Calculated properties

Zn2Ag3CuGe2Se8 [C2, monoclinic]
functional: PBE0
remark: doubtful: it includes the strain energy of another functional's geometry
Ag2ZnGeSe4–Cu2ZnGeSe4 mixing energy (I-42m endmembers as reference): 8.278 meV per atom